DFT results

At the PET-OMAD-S (machine-learned potential) level, Nb<sub>3</sub>AsP<sub>2</sub> (C2, monoclinic) (+0.8% (001) biaxial strain) shows an atomic volume of 16.3 A^3/atom.